{"formula": "amorphous Ga-Zn oxide (Ga:Zn = 1:1)", "case": "Zn atom (bonded to 4 O; 2.42 Å from the defect) at an O vacancy holding one H (charge -1; as H on metal; the missing O was bonded to 1 Ga and 3 Zn; nearest metals Ga at 1.5 Å, Zn at 1.7 Å, Zn at 1.8 Å, Zn at 2.0 Å and Ga at 3.3 Å)", "xc": "r2SCAN", "remark": "not checked against measurements; a learned potential made the glass; metals trap two of the electrons, and in HSE06 such forms are almost never as stable as charge +1; without the cell's charged background, about 0.2 eV higher per unit of positive charge; with the core hole its sign may differ", "Zn 1s binding energy shift in the initial-state approximation, relative to the Zn mean in the pristine film [eV]": 0.23, "initial-state chemical shift of the Zn 1s XPS binding energy from the same atom's defect-free value [eV]": -0.08}
{"formula": "low-density amorphous InGaZnO4 (5.53 g/cm³)", "case": "Zn atom (bonded to 4 O; 3.89 Å from the defect) at an O vacancy (charge 0; the missing O was bonded to 2 In and 1 Ga; nearest metals In at 1.9 Å, In at 2.0 Å, Ga at 2.9 Å, Zn at 3.9 Å and Zn at 4.0 Å)", "xc": "r2SCAN", "remark": "not checked against measurements; a learned potential made the glass; with the core hole its sign may differ", "Zn 1s binding energy shift in the initial-state approximation, relative to the Zn mean in the pristine film [eV]": -0.44, "initial-state chemical shift of the Zn 1s XPS binding energy from the same atom's defect-free value [eV]": -0.13}
{"formula": "amorphous In-Zn oxide (In:Zn = 1:3)", "case": "Zn atom (with a share of the trapped electrons; neighbours O at 1.97, 1.97 and 2.07 Å; nearest metal Zn at 2.52 Å; 2.16 Å from the defect) at interstitial H (charge -1; as a hydroxyl; nearest metals Zn at 2.2 Å, Zn at 2.4 Å, Zn at 2.4 Å, Zn at 2.4 Å and Zn at 2.4 Å)", "xc": "r2SCAN", "remark": "not checked against measurements; a learned potential made the glass; it may ionize in a larger cell; metals trap two of the electrons, and in HSE06 such forms are almost never as stable as charge +1; without the cell's charged background, about 0.2 eV higher per unit of positive charge; with the core hole its sign may differ", "Zn 1s binding energy shift in the initial-state approximation, relative to the Zn mean in the pristine film [eV]": 0.64, "initial-state chemical shift of the Zn 1s XPS binding energy from the same atom's defect-free value [eV]": 0.65}
{"formula": "amorphous In-Zn oxide (In:Zn = 1:5)", "case": "Zn atom (bonded to 4 O; 2.52 Å from the defect) at interstitial H (charge +1; as a hydroxyl; nearest metals Zn at 2.4 Å, Zn at 2.4 Å, Zn at 2.4 Å, Zn at 2.5 Å and Zn at 2.5 Å)", "xc": "r2SCAN", "remark": "not checked against measurements; a learned potential made the glass; without the cell's charged background, about 0.2 eV higher per unit of positive charge; with the core hole its sign may differ", "Zn 1s binding energy shift in the initial-state approximation, relative to the Zn mean in the pristine film [eV]": 0.23, "initial-state chemical shift of the Zn 1s XPS binding energy from the same atom's defect-free value [eV]": -0.09}
{"formula": "amorphous In-Ga-Zn oxide (In:Ga:Zn = 1:3:6)", "case": "Zn atom (bonded to 4 O; 2.79 Å from the defect) at an O vacancy holding one H (charge -1; as H on metal; the missing O was bonded to 1 In and 2 Zn; nearest metals Zn at 1.8 Å, In at 2.1 Å, Zn at 2.8 Å, Zn at 2.8 Å and Zn at 3.0 Å)", "xc": "r2SCAN", "remark": "not checked against measurements; a learned potential made the glass; it may ionize in a larger cell; metals trap two of the electrons, and in HSE06 such forms are almost never as stable as charge +1; without the cell's charged background, about 0.2 eV higher per unit of positive charge; with the core hole its sign may differ", "Zn 1s binding energy shift in the initial-state approximation, relative to the Zn mean in the pristine film [eV]": -0.20, "initial-state chemical shift of the Zn 1s XPS binding energy from the same atom's defect-free value [eV]": -0.20}
{"formula": "amorphous indium gallium zinc oxide with an atomic ratio of In:Ga:Zn = 1:1:2", "case": "Zn atom (bonded to 4 O; to 5 O without the defect; 3.80 Å from the defect) at an O vacancy holding one H (charge +1; as H on metal; the missing O was bonded to 1 In, 1 Ga and 2 Zn; nearest metals Zn at 1.9 Å, Ga at 1.9 Å, In at 2.2 Å, Zn at 2.4 Å and In at 3.4 Å)", "xc": "r2SCAN", "remark": "not checked against measurements; a learned potential made the glass; without the cell's charged background, about 0.2 eV higher per unit of positive charge; with the core hole its sign may differ", "Zn 1s binding energy shift in the initial-state approximation, relative to the Zn mean in the pristine film [eV]": -0.06, "initial-state chemical shift of the Zn 1s XPS binding energy from the same atom's defect-free value [eV]": 0.14}
{"formula": "amorphous indium gallium zinc oxide with an atomic ratio of In:Ga:Zn = 2:1:2", "case": "Zn atom (bonded to 5 O; 2.46 Å from the defect) at interstitial H (charge +1; as a hydroxyl; nearest metals Ga at 2.3 Å, Zn at 2.5 Å, In at 2.5 Å, Ga at 2.6 Å and Zn at 2.9 Å)", "xc": "r2SCAN", "remark": "not checked against measurements; a learned potential made the glass; without the cell's charged background, about 0.2 eV higher per unit of positive charge; with the core hole its sign may differ", "Zn 1s binding energy shift in the initial-state approximation, relative to the Zn mean in the pristine film [eV]": 0.08, "initial-state chemical shift of the Zn 1s XPS binding energy from the same atom's defect-free value [eV]": 0.20}
{"formula": "amorphous In-Ga-Zn oxide (In:Ga:Zn = 2:2:1)", "case": "Zn atom (bonded to 4 O; 2.69 Å from the defect) at interstitial H (charge -1; as a hydroxyl; nearest metals Zn at 2.2 Å, In at 2.5 Å, In at 2.6 Å, Ga at 2.7 Å and Zn at 2.7 Å)", "xc": "r2SCAN", "remark": "not checked against measurements; a learned potential made the glass; metals trap two of the electrons, and in HSE06 such forms are almost never as stable as charge +1; includes a lasting rearrangement of the glass; without the cell's charged background, about 0.2 eV higher per unit of positive charge; with the core hole its sign may differ", "Zn 1s binding energy shift in the initial-state approximation, relative to the Zn mean in the pristine film [eV]": 0.10, "initial-state chemical shift of the Zn 1s XPS binding energy from the same atom's defect-free value [eV]": 0.29}
{"formula": "amorphous In-Ga-Zn oxide (In:Ga:Zn = 4:2:3)", "case": "Zn atom (bonded to 5 O; 2.22 Å from the defect) at interstitial H (charge -1; as a hydroxyl; nearest metals Ga at 2.2 Å, Zn at 2.2 Å, Ga at 2.5 Å, Zn at 2.6 Å and In at 3.1 Å)", "xc": "r2SCAN", "remark": "not checked against measurements; a learned potential made the glass; metals trap two of the electrons, and in HSE06 such forms are almost never as stable as charge +1; includes a lasting rearrangement of the glass; without the cell's charged background, about 0.2 eV higher per unit of positive charge; with the core hole its sign may differ", "Zn 1s binding energy shift in the initial-state approximation, relative to the Zn mean in the pristine film [eV]": -0.03, "initial-state chemical shift of the Zn 1s XPS binding energy from the same atom's defect-free value [eV]": 0.21}
{"formula": "amorphous In-Ga-Zn oxide (In:Ga:Zn = 1:1:4)", "case": "Zn atom (bonded to 4 O; 3.12 Å from the defect) at interstitial H (charge -1; as a hydroxyl; nearest metals Zn at 2.5 Å, Zn at 2.5 Å, Zn at 2.5 Å, Zn at 2.6 Å and Zn at 3.1 Å)", "xc": "r2SCAN", "remark": "not checked against measurements; a learned potential made the glass; metals trap two of the electrons, and in HSE06 such forms are almost never as stable as charge +1; without the cell's charged background, about 0.2 eV higher per unit of positive charge; with the core hole its sign may differ", "Zn 1s binding energy shift in the initial-state approximation, relative to the Zn mean in the pristine film [eV]": -0.17, "initial-state chemical shift of the Zn 1s XPS binding energy from the same atom's defect-free value [eV]": 0.01}
{"formula": "amorphous In-Zn oxide (In:Zn = 1:1)", "case": "Zn atom (bonded to 5 O; 2.82 Å from the defect) at an O vacancy (charge 0; the missing O was bonded to 3 In and 1 Zn; nearest metals Zn at 1.8 Å, In at 2.0 Å, In at 2.5 Å, In at 2.7 Å and Zn at 2.8 Å)", "xc": "r2SCAN", "remark": "not checked against measurements; a learned potential made the glass; with the core hole its sign may differ", "Zn 1s binding energy shift in the initial-state approximation, relative to the Zn mean in the pristine film [eV]": -0.36, "initial-state chemical shift of the Zn 1s XPS binding energy from the same atom's defect-free value [eV]": 0.02}
{"formula": "amorphous indium gallium zinc oxide with an atomic ratio of In:Ga:Zn = 1:3:2", "case": "Zn atom (bonded to 4 O; 2.93 Å from the defect) at interstitial H (charge +1; as a hydroxyl; nearest metals Ga at 2.4 Å, Zn at 2.5 Å, Zn at 2.8 Å, Zn at 2.9 Å and Zn at 2.9 Å)", "xc": "r2SCAN", "remark": "not checked against measurements; a learned potential made the glass; without the cell's charged background, about 0.2 eV higher per unit of positive charge; with the core hole its sign may differ", "Zn 1s binding energy shift in the initial-state approximation, relative to the Zn mean in the pristine film [eV]": 0.03, "initial-state chemical shift of the Zn 1s XPS binding energy from the same atom's defect-free value [eV]": 0.20}
{"formula": "amorphous In-Zn-O with In:Zn = 1:2", "case": "Zn atom (bonded to 4 O; 3.60 Å from the defect) (the lower in shift of 2 such) at an O vacancy holding one H (charge -1; as H on metal; the missing O was bonded to 1 In and 3 Zn; nearest metals In at 1.9 Å, Zn at 1.9 Å, Zn at 2.3 Å, Zn at 2.4 Å and Zn at 3.6 Å)", "xc": "r2SCAN", "remark": "not checked against measurements; a learned potential made the glass; it may ionize in a larger cell; metals trap two of the electrons, and in HSE06 such forms are almost never as stable as charge +1; without the cell's charged background, about 0.2 eV higher per unit of positive charge; with the core hole its sign may differ", "Zn 1s binding energy shift in the initial-state approximation, relative to the Zn mean in the pristine film [eV]": -0.13, "initial-state chemical shift of the Zn 1s XPS binding energy from the same atom's defect-free value [eV]": 0.02}
{"formula": "amorphous In-Ga-Zn oxide (In:Ga:Zn = 5:1:3)", "case": "Zn atom (bonded to 4 O; 2.98 Å from the defect) at an O vacancy (charge +2; the missing O was bonded to 2 In and 2 Zn; nearest metals In at 2.4 Å, Zn at 2.5 Å, Zn at 2.5 Å, In at 2.7 Å and Zn at 3.0 Å)", "xc": "r2SCAN", "remark": "not checked against measurements; a learned potential made the glass; without the cell's charged background, about 0.2 eV higher per unit of positive charge; with the core hole its sign may differ", "Zn 1s binding energy shift in the initial-state approximation, relative to the Zn mean in the pristine film [eV]": 0.15, "initial-state chemical shift of the Zn 1s XPS binding energy from the same atom's defect-free value [eV]": 0.37}
{"formula": "amorphous In-Ga-Zn oxide (In:Ga:Zn = 5:1:6)", "case": "Zn atom (neighbours O at 1.95, 1.98 and 2.08 Å; H at 1.75 Å; nearest metal Zn at 2.80 Å; 1.75 Å from the defect) at interstitial H (charge -1; as H on metal; nearest metals Zn at 1.7 Å, Zn at 1.8 Å, Zn at 2.7 Å, Zn at 3.1 Å and Zn at 3.2 Å)", "xc": "r2SCAN", "remark": "not checked against measurements; a learned potential made the glass; usually not the lowest form at this charge; without the cell's charged background, about 0.2 eV higher per unit of positive charge; with the core hole its sign may differ", "Zn 1s binding energy shift in the initial-state approximation, relative to the Zn mean in the pristine film [eV]": 0.35, "initial-state chemical shift of the Zn 1s XPS binding energy from the same atom's defect-free value [eV]": 0.04}
{"formula": "amorphous indium gallium zinc oxide with an atomic ratio of In:Ga:Zn = 2:1:1", "case": "Zn atom (bonded to 4 O; to 5 O without the defect; 2.61 Å from the defect) at an O vacancy holding one H (charge +1; as H on metal; the missing O was bonded to 1 In, 1 Ga and 1 Zn; nearest metals Ga at 1.8 Å, In at 2.3 Å, Zn at 2.6 Å, Ga at 3.3 Å and Zn at 3.5 Å)", "xc": "r2SCAN", "remark": "not checked against measurements; a learned potential made the glass; without the cell's charged background, about 0.2 eV higher per unit of positive charge; with the core hole its sign may differ", "Zn 1s binding energy shift in the initial-state approximation, relative to the Zn mean in the pristine film [eV]": 0.14, "initial-state chemical shift of the Zn 1s XPS binding energy from the same atom's defect-free value [eV]": 0.42}
{"formula": "amorphous Ga-Zn oxide (Ga:Zn = 1:5)", "case": "Zn atom (bonded to 4 O and 1 H; to 4 O without the defect; 1.96 Å from the defect) at interstitial H (charge -1; as H on metal; nearest metals Ga at 1.6 Å, Zn at 2.0 Å, Zn at 2.8 Å, Zn at 2.9 Å and Zn at 3.1 Å)", "xc": "r2SCAN", "remark": "not checked against measurements; a learned potential made the glass; usually not the lowest form at this charge; includes a lasting rearrangement of the glass; without the cell's charged background, about 0.2 eV higher per unit of positive charge; with the core hole its sign may differ", "Zn 1s binding energy shift in the initial-state approximation, relative to the Zn mean in the pristine film [eV]": 0.01, "initial-state chemical shift of the Zn 1s XPS binding energy from the same atom's defect-free value [eV]": 0.43}